First-principles data

trigonal In2BiTe (space group P-3m1), NSP calculation; r2SCAN+rVV10; density 6.30 g/cm³; cohesive energy 2.75 eV/atom; states at Fermi level 0.023 per eV per atom
orthorhombic AgHg2GaS4(010) slab (space group Pmn2_1); r2SCAN+rVV10; surface energy 0.33 J/m²
monoclinic Li2GeN2 (space group P2_1/c); r2SCANh; energy of formation -0.54 eV per atom
monoclinic MnBO3 (space group C2/c), temperature: 300; hybrid DFT (HSE06) (remark: without scattering by spins); lattice thermal conductivity in its best direction at 300 K by the Boltzmann equation in HSE06 20.76 W/(m K); mean lattice thermal conductivity with one isotope of each element at 300 K by the Boltzmann equation in HSE06 15.00 W/(m K); lattice thermal conductivity along a at 300 K by the Boltzmann equation in HSE06 11.43 W/(m K); lattice thermal conductivity along b at 300 K by the Boltzmann equation in HSE06 20.76 W/(m K); lattice thermal conductivity along c at 300 K by the Boltzmann equation in HSE06 7.10 W/(m K)
Y2Se (space group R-3m), (10-14) surface; DFT (r2SCAN); surface energy 0.70 J/m²
orthorhombic KCdAuSe2 (space group Cmme); r2SCAN+rVV10; net moment 0.00 μB per atom
monoclinic MgGa2O4 (space group P2_1/c); r2SCANh; electronic permittivity 3.11; lowest optical vibration at Γ 53 cm⁻¹; highest vibration at Γ, with the longitudinal shift 786 cm⁻¹
LaPt8As2 (space group C2/m); DFT (r2SCAN); plasma energy in r2SCAN 3.44 eV; resistivity at 300 K of a square wire 8 nm wide in r2SCAN 46.6 μΩ cm; phonon-limited resistivity at 77 K by Ziman's formula in r2SCAN 8.24 μΩ cm; Drude lifetime of the electrons at 300 K in r2SCAN 10.6 fs; rise of the phonon-limited resistivity with temperature at 300 K 0.345 % per K; ratio of the highest to the lowest resistivity by direction in r2SCAN 2.76